DFT results

TiSn4S8Se2 [C2/m]
functional: HSE06+D3(BJ)
calculated band gap E_g: 0.88 eV

Ba2BiI [R-3m]
functional: WC
calculated band gap E_g: 0.94 eV